Simulation summary

According to r2SCAN+rVV10, Hg3ZrS2Cl6 (P2_1/c) has an ω_max of 357 cm^-1, a frequency of the highest longitudinal optical (LO) mode at the Γ point of 357 cm^-1, an arithmetic mean of the phonon frequencies of 158 cm^-1, a θ_D (from mean phonon frequency) of 302 K, a widest phononic band gap of 70 cm^-1 and an E_ZPE of 29.3 meV per atom.

At the r2SCAN level, PrLuO3 perovskite shows an ω_max of 639 cm^-1, an arithmetic mean of the phonon frequencies of 285 cm^-1, a θ_D (from mean phonon frequency) of 546 K, a widest phononic band gap of 40 cm^-1, an E_ZPE of 52.9 meV per atom and a specific heat at constant volume at 298 K of 0.285 J/g·K.

At the r2SCAN level, Eu2SiO3Cl2 (I4/m) shows an ω_max of 1062 cm^-1, a frequency of the highest longitudinal optical (LO) mode at the Γ point of 1062 cm^-1, an arithmetic mean of the phonon frequencies of 313 cm^-1, a θ_D (from mean phonon frequency) of 601 K, a widest phononic band gap of 159 cm^-1 and an E_ZPE of 58.2 meV per atom.

At the r2SCAN+U level, LaCo3Cr4O12 (Im-3) shows an ω_max of 676 cm^-1, a frequency of the highest longitudinal optical (LO) mode at the Γ point of 658 cm^-1, an arithmetic mean of the phonon frequencies of 394 cm^-1, a θ_D (from mean phonon frequency) of 755 K, a widest phononic band gap of 24 cm^-1 and an E_ZPE of 73.2 meV per atom.